Crystal & Space group & Case & experiment & Method & Remark & Result \\
\hline
monoclinic yttrium tantalate & C2/m & - & YTaO4 (phase not stated): optical gap 5.1 eV (absorbance spectrum) & WC & - & theoretical widest gap near the Fermi level 3.698 eV; theoretical gap between filled and empty levels 3.698 eV \\
orthorhombic ordered GeTe$_{0.5}$Se$_{0.5}$ & Pmc2$_{1}$ & - & - & PBE0@PBE & - & theoretical smallest direct gap 1.424 eV \\
hP12-WB2 & P63/mmc & Cr substituting for W, 1 in 16 & - & PBEsol & - & density of states within about 0.4 eV of the Fermi level 0.287 states/eV per atom \\
trigonal In$_{2}$AlP$_{2}$Sb & P-3m1 & neutral aluminum vacancy defect, 24-atom cell & - & LDA & - & density of states within about 0.4 eV of the Fermi level 0.407 states/eV per atom \\
monoclinic ordered CoGe$_{0.5}$Si$_{0.5}$ & P2$_{1}$ & (100) surface, 8.9 Å film & - & PET-OMat-S (machine-learned potential) & - & surface energy 1.41 J/m2 \\
Zn2SSe & R3m & (11-20) surface, 4.0 Å film & - & PBE & - & electron affinity 3.37 eV \\
cubic KNaNiF$_{6}$ & F-43m & - & - & PET-MAD-S 1.6 (machine-learned potential) & - & volume 13.3 Å³/atom \\
Sn2Pt2S7Se & Cm & sheet, 1 layer & - & LDA & doubtful: it includes the strain energy of another functional's geometry & formation energy -0.48 eV/atom \\
tetragonal ordered Ga$_{0.5}$Al$_{0.5}$P & P-4m2 & substitutional germanium on the aluminum site, 1 in 8 & - & r2SCAN+D3(BJ) & - & substitution energy 2.42 eV \\
monoclinic Zn$_{2}$VAsO$_{7}$ & Cm & substitutional nitrogen on the oxygen site (site 3 of 5), 1 in 21 & - & PBEsol & - & substitution energy 4.72 eV \\
hexagonal AgAl$_{3}$ & P-6m2 & (11-20) surface, 4.3 Å film & - & PBEsol & doubtful & density of states within about 0.2 eV of the Fermi level 0.368 states/eV per atom \\
rhombohedral TiTaCN & R3m & neutral carbon self-interstitial, 28-atom cell, from the pure elements & - & PBEsol & - & formation energy 4.91 eV \\
Cd6SSe5 & P3m1 & As substituting for Se (site 3 of 5), 1 in 15 & - & PET-MAD-S 1.6+D3(BJ) (machine-learned potential) & - & substitution energy 1.98 eV \\
InScAl2O6 & P21/c & (001) surface, 10.3 Å film & - & PBE & - & mean distance to the nearest neighbour 1.859 Å; distance between the film's outermost nuclei 10.31 Å; shortest distance between two atoms 1.722 Å \\
monoclinic Ru$_{2}$GaP & P2$_{1}$ & - & - & PET-OMAD-S (machine-learned potential) & - & volume 13.5 Å³/atom \\
tetragonal cesium superoxide & I4/mmm & neutral carbon interstitial, under -2% of biaxial strain in the (001) plane, 24-atom cell & - & PBEsol & - & density of states within about 0.4 eV of the Fermi level 0.797 states/eV per atom \\
hexagonal HfMoN$_{2}$ & P-6m2 & - & - & PET-OMat-S (machine-learned potential) & without LO-TO splitting & highest zone-center phonon frequency 561 cm-1 \\
tantalum diselenide & - & substitutional chlorine on the selenium site in a sheet, 7.14% Cl & - & LDA & doubtful & work function 5.58 eV \\
monoclinic In$_{4}$P$_{2}$AsSb & Cm & - & - & PET-OMat-S (machine-learned potential) & - & formation energy -0.17 eV/atom \\
triclinic MgCdZn$_{4}$O$_{6}$ & P1 & neutral fluorine interstitial, 24-atom cell, from the pure elements & - & SevenNet-0+D3(BJ) (machine-learned potential) & - & formation energy -0.79 eV \\
hexagonal RbMgBO$_{3}$ & P6$_{3}$/mmc & neutral rubidium vacancy defect, 36-atom cell & - & LDA & doubtful: the moment doesn't fit the electron count, so bands are partly filled on this k-mesh & net spin moment of the cell 0.739 μB; largest spin moment on one atom 0.077 μB \\
trigonal ordered In$_{0.5}$Al$_{0.5}$Sb & P3m1 & (11-20) surface, 11.2 Å film & - & PBEsol & - & surface energy 0.45 J/m2 \\
orthorhombic In$_{2}$Ga$_{2}$AsN$_{3}$ & Fmm2 & - & - & PBEsol & - & energy of mixing from InGaN2 and InGaAs2 in the P-4m2 structure 157.8 meV/atom \\
monoclinic ordered TiGe$_{0.5}$Si$_{1.5}$ & C2 & (100) surface, 6.3 Å film & - & PBE & doubtful: it includes the strain energy of another functional's geometry & surface energy 1.74 J/m2 \\
orthorhombic Ga$_{3}$AsSb$_{2}$ & Imm2 & (100) surface, 8.4 Å film & - & HSE06 & - & theoretical band gap 1.37 eV \\
cubic SrPbTi$_{2}$O$_{6}$ & Fm-3m & - & - & PBEsol & doubtful: it includes the strain energy of another functional's geometry & energy of mixing from SrTiO3 and PbTiO3 in the Pm-3m structure -0.609 meV/atom \\
ordered In$_{0.25}$Ga$_{0.25}$Al$_{0.5}$N (0 1 0) surface & Cm, monoclinic & thickness t = 6.5 Å & - & PBE0@PBE & - & theoretical band gap 3.42 eV \\
monoclinic AgBi$_{2}$S$_{3}$Br & P2$_{1}$/m & (010) surface, 6.0 Å film & - & HSE06@PBE & - & electron affinity 4.49 eV \\
ordered Hf$_{0.5}$Ti$_{0.5}$Si & - & (010) slab, about 10 Å thick (on the ordered crystal's own axes), with Zr for the outermost Hf & - & RPBE & - & net magnetic moment 0.11 μB/atom \\
tetragonal TiTaRuCo & P4mm & - & - & PET-OMat-S (machine-learned potential) & - & bulk modulus 201 GPa \\
β-lead fluoride & - & - & band gap 5.0 eV (CaF2 type, approximate) & HSE06 & - & theoretical widest gap near the Fermi level 5.787 eV; theoretical gap between filled and empty levels 5.787 eV \\
rhombohedral Ge$_{2}$BiSbTe$_{5}$ & R3m & substitutional arsenic on the tellurium site (site 5 of 5), 20% As & - & r2SCAN+rVV10 & - & theoretical gap between filled and empty levels 0.000 eV \\